Computed values

At the HSE06 level, interstitial hydrogen in amorphous indium gallium zinc oxide (In:Ga:Zn = 3:1:1) (site with 2 In neighbours, averaged over 11 sites) (remark: a learned potential made the glass; probably too shallow; leaves out levels buried in the valence band) shows an EKS(H, occupied) − EC at charge state -1 of -1.84 eV.
According to r2SCAN, interstitial hydrogen in amorphous indium gallium zinc oxide (In:Ga:Zn = 2:3:1) (averaged across sites) (remark: a learned potential made the glass; probably too shallow; leaves out levels buried in the valence band, so may be too shallow) has an EKS(H, occupied) − EC at charge state -1 of -1.29 eV.
At the HSE06 level, H interstitial in amorphous In-Zn-O (In:Zn = 5:1) (averaged across sites) (remark: a learned potential made the glass; probably too shallow; leaves out levels buried in the valence band, so may be too shallow) shows an EKS(H, occupied) − EC at charge state -1 of -1.49 eV.
According to HISS, interstitial hydrogen in amorphous indium gallium zinc oxide (In:Ga:Zn = 2:2:1) (averaged across sites) (remark: a learned potential made the glass; leaves out levels buried in the valence band, so may be too shallow) has an EKS(H, occupied) − EC at charge state -1 of -2.80 eV.